| formula | space group | system | method | result |
|---|---|---|---|---|
| orthorhombic Co₅NiCu₂ | Pmm2, orthorhombic | Ru atom occupying a Co lattice site (next to 8 Co and 4 Cu), 1/20 substitution | PBEsol | density of states within about 0.4 eV of the Fermi energy 1.135 states/eV per atom; degree of spin polarisation around E_F -56.49 %; maximum atom-resolved spin moment 1.694 μB |
| Ti4WC4N | R-3m | - | PBEsol | density of states within about 0.4 eV of the Fermi energy 0.316 states/eV per atom |
| monoclinic platinum ditelluride | C2/m, monoclinic | Ga atom occupying a Pt lattice site, 1/12 substitution | optB88-vdW | density of states within about 0.4 eV of the Fermi energy 0.269 states/eV per atom |
| orthorhombic Ta₃Nb₂Fe | Cmmm, orthorhombic | neutral Ta on the Nb site, 24-atom supercell | r²SCAN+rVV10 | density of states within about 0.4 eV of the Fermi energy 1.034 states/eV per atom; degree of spin polarisation around E_F 7.11 %; maximum atom-resolved spin moment 1.890 μB |